First-principles data

r2SCAN+rVV10 run on C12H13F3N2O5 (space group P1) finished: electrons per atom (filled shells, C 2p) = 2.5, band centre from the valence band top (filled shells, C 2p) = -5.77 eV, electrons per atom (filled shells, H 1s) = 0.6, band centre from the valence band top (filled shells, H 1s) = -6.42 eV, electrons per atom (filled shells, O 2p) = 4.7, band centre from the valence band top (filled shells, O 2p) = -3.85 eV
r2SCAN+rVV10 run on NiVTe2 (space group No. 53) finished: electrons per atom (filled shells, Ni 3d) = 8.9, band centre from the Fermi level (filled shells, Ni 3d) = -2.23 eV, electrons per atom (filled shells, V 3d) = 3.9, band centre from the Fermi level (filled shells, V 3d) = -1.84 eV, electrons per atom (filled shells, Te 5s) = 1.8, band centre from the Fermi level (filled shells, Te 5s) = -11.78 eV
r2SCAN meta-GGA run on NaBaFe4As4 (space group No. 65) finished: electrons per atom (filled shells, Ba 5p) = 6.0, band centre from the Fermi level (filled shells, Ba 5p) = -14.05 eV, electrons per atom (filled shells, Fe 3d) = 6.6, band centre from the Fermi level (filled shells, Fe 3d) = -3.34 eV, electrons per atom (filled shells, As 4s) = 1.7, band centre from the Fermi level (filled shells, As 4s) = -11.46 eV
r2SCAN meta-GGA run on Y2Ir3Sn5 (space group No. 36) finished: electrons per atom (filled shells, Sn 5p) = 2.6, band centre from the Fermi level (filled shells, Sn 5p) = -3.43 eV
r2SCAN meta-GGA run on La3Pd3Zn8 (space group No. 71) finished: electrons per atom (filled shells, La 5d) = 2.7, band centre from the Fermi level (filled shells, La 5d) = -2.32 eV, electrons per atom (filled shells, La 4f) = 0.2, band centre from the Fermi level (filled shells, La 4f) = -1.64 eV, electrons per atom (filled shells, Pd 4d) = 9.4, band centre from the Fermi level (filled shells, Pd 4d) = -3.17 eV
r2SCAN meta-GGA run on BaLa2WO7 (space group P21/c) finished: electrons per atom (filled shells, W 5d) = 3.0, band centre from the valence band top (filled shells, W 5d) = -4.03 eV, electrons per atom (filled shells, O 2p) = 4.9, band centre from the valence band top (filled shells, O 2p) = -1.85 eV
r2SCAN meta-GGA run on Hf6IrGa2 (space group No. 189) finished: electrons per atom (filled shells, Ga 4p) = 2.5, band centre from the Fermi level (filled shells, Ga 4p) = -2.33 eV
r2SCAN+rVV10 run on C10H24Mn2O14 (space group No. 2) finished: electrons per atom (filled shells, O 2p) = 4.9, band centre from the valence band top (filled shells, O 2p) = -5.18 eV
r2SCAN meta-GGA run on CePdGe (space group No. 62) finished: electrons per atom (filled shells, Ge 4s) = 1.4, band centre from the Fermi level (filled shells, Ge 4s) = -8.52 eV, electrons per atom (filled shells, Ge 4p) = 2.9, band centre from the Fermi level (filled shells, Ge 4p) = -2.48 eV
r2SCAN+rVV10 run on La6Bi2Sb3Se (space group C2/m) finished: electrons per atom (filled shells, La 5d) = 2.0, electrons per atom (filled shells, La 4f) = 0.2, band centre from the Fermi level (filled shells, La 4f) = -1.75 eV, electrons per atom (filled shells, Bi 6s) = 1.6, band centre from the Fermi level (filled shells, Bi 6s) = -10.64 eV, electrons per atom (filled shells, Bi 6p) = 3.7
r2SCAN meta-GGA run on Sr2Au4In2Al (space group No. 139) finished: electrons per atom (filled shells, Al 3p) = 2.7, band centre from the Fermi level (filled shells, Al 3p) = -3.40 eV
r2SCAN meta-GGA run on Ni3As (space group No. 82) finished: electrons per atom (filled shells, Ni 3d) = 8.9, band centre from the Fermi level (filled shells, Ni 3d) = -1.93 eV, electrons per atom (filled shells, As 4s) = 1.6, band centre from the Fermi level (filled shells, As 4s) = -13.00 eV, electrons per atom (filled shells, As 4p) = 3.8, band centre from the Fermi level (filled shells, As 4p) = -5.66 eV
r2SCAN meta-GGA run on TaNbIr2 (space group No. 123) finished: electrons per atom (filled shells, Ta 5d) = 3.9, band centre from the Fermi level (filled shells, Ta 5d) = -2.85 eV, electrons per atom (filled shells, Nb 4d) = 4.2, band centre from the Fermi level (filled shells, Nb 4d) = -2.81 eV, electrons per atom (filled shells, Ir 5d) = 7.9, band centre from the Fermi level (filled shells, Ir 5d) = -3.31 eV
r2SCAN+rVV10 run on C18H20B2F6MnN12Sb (space group No. 2) finished: electrons per atom (filled shells, Mn 3d) = 5.3, band centre from the valence band top (filled shells, Mn 3d) = -2.53 eV, electrons per atom (filled shells, Sb 5s) = 0.6, band centre from the valence band top (filled shells, Sb 5s) = -10.64 eV, electrons per atom (filled shells, Sb 5p) = 0.8, band centre from the valence band top (filled shells, Sb 5p) = -7.51 eV
r2SCAN+rVV10 run on Sr6AsP2 (space group No. 58) finished: electrons per atom (filled shells, As 4s) = 1.8, band centre from the Fermi level (filled shells, As 4s) = -10.18 eV, electrons per atom (filled shells, As 4p) = 5.0, band centre from the Fermi level (filled shells, As 4p) = -2.08 eV, electrons per atom (filled shells, P 3p) = 5.0, band centre from the Fermi level (filled shells, P 3p) = -2.17 eV
r2SCAN meta-GGA run on Rb3NaTiO4 (space group No. 14) finished: electrons per atom (filled shells, Rb 4p) = 6.0, band centre from the valence band top (filled shells, Rb 4p) = -9.70 eV, electrons per atom (filled shells, Ti 3d) = 2.2, band centre from the valence band top (filled shells, Ti 3d) = -1.58 eV, electrons per atom (filled shells, O 2p) = 5.1, band centre from the valence band top (filled shells, O 2p) = -0.98 eV
r2SCAN meta-GGA run on Pb2NpTeO8 (space group No. 14) finished: electrons per atom (filled shells, Pb 6s) = 1.9, band centre from the valence band top (filled shells, Pb 6s) = -5.40 eV, electrons per atom (filled shells, Pb 6p) = 0.9, band centre from the valence band top (filled shells, Pb 6p) = -3.10 eV, electrons per atom (filled shells, Np 6d) = 1.7, band centre from the valence band top (filled shells, Np 6d) = -3.96 eV
r2SCAN meta-GGA run on LiMgRhF6 (space group No. 102) finished: electrons per atom (filled shells, Rh 4d) = 7.0, band centre from the valence band top (filled shells, Rh 4d) = -1.77 eV, electrons per atom (filled shells, F 2p) = 5.7, band centre from the valence band top (filled shells, F 2p) = -4.32 eV
r2SCAN meta-GGA run on Rb2Ni2PtS4 (space group Fmmm) finished: electrons per atom (filled shells, Rb 4p) = 6.0, band centre from the valence band top (filled shells, Rb 4p) = -11.52 eV, electrons per atom (filled shells, Ni 3d) = 8.7, band centre from the valence band top (filled shells, Ni 3d) = -1.37 eV, electrons per atom (filled shells, Pt 5d) = 8.7, band centre from the valence band top (filled shells, Pt 5d) = -2.91 eV
r2SCAN meta-GGA run on ZrNiIrAl (space group No. 216) finished: electrons per atom (filled shells, Zr 4d) = 3.1, band centre from the valence band top (filled shells, Zr 4d) = -3.20 eV, electrons per atom (filled shells, Ni 3d) = 8.8, band centre from the valence band top (filled shells, Ni 3d) = -2.41 eV, electrons per atom (filled shells, Ir 5d) = 8.0, band centre from the valence band top (filled shells, Ir 5d) = -3.34 eV
r2SCAN meta-GGA run on YMnFeB2 (space group No. 119) finished: electrons per atom (filled shells, B 2p) = 2.6, band centre from the Fermi level (filled shells, B 2p) = -2.96 eV
r2SCAN+rVV10 run on Cs2KSb (space group P63/mmc) finished: electrons per atom (filled shells, Sb 5p) = 4.8, band centre from the valence band top (filled shells, Sb 5p) = -0.37 eV
r2SCAN meta-GGA run on La2AgAl3Ge4 (space group P-4m2) finished: electrons per atom (filled shells, Al 3p) = 1.9, band centre from the Fermi level (filled shells, Al 3p) = -4.68 eV, electrons per atom (filled shells, Ge 4s) = 1.3, band centre from the Fermi level (filled shells, Ge 4s) = -8.96 eV, electrons per atom (filled shells, Ge 4p) = 3.0, band centre from the Fermi level (filled shells, Ge 4p) = -3.42 eV
r2SCAN+rVV10 run on Ta2Te3S (space group No. 2) finished: electrons per atom (filled shells, Ta 5d) = 4.0, band centre from the Fermi level (filled shells, Ta 5d) = -2.69 eV, electrons per atom (filled shells, Te 5s) = 1.8, band centre from the Fermi level (filled shells, Te 5s) = -11.21 eV, electrons per atom (filled shells, Te 5p) = 4.2, band centre from the Fermi level (filled shells, Te 5p) = -2.81 eV